Computed values

crystal & space group & case & method & remark & highest zone-center phonon frequency [cm-1] \\
\hline
WC-type NbN & - & +1.2% shear deformation between [11-20] and [0001] & SOGGA & without LO-TO splitting & 564 \\
Zn2Si2P3Sb & C2 & - & DFT (r2SCAN) & without LO-TO splitting & 472 \\